{"compound": "Ba-Sr compound Ba3Sr", "space_group": "P4/mmm, No. 123", "method": "DFT (r2SCAN)", "magnetization M [Bohr magnetons per atom]": 0.0}
{"compound": "iron gold oxide FeAuO3", "space_group": "C2/m, No. 12", "method": "r2SCAN+U", "magnetization M [Bohr magnetons per atom]": 0.0}